Simulation summary

Compound  Space group  Case  Method  G_VRH [GPa]  Polycrystalline Young's modulus (Hill) [GPa]  Elastic constant C11 [GPa]  Elastic constant C12 [GPa]  Elastic constant C13 [GPa]  Elastic constant C33 [GPa]
In2Cu2O5  P6_3/mmc, #194  -  MACE-MPA-0 (machine-learned potential)  25.44  71.46  187.5  148.0  93.45  132.9
CdPb2SeTe2  P3m1, #156  at 3 GPa  PET-OMAD-S (machine-learned potential)  24.55  64.98  87.60  41.90  51.20  88.26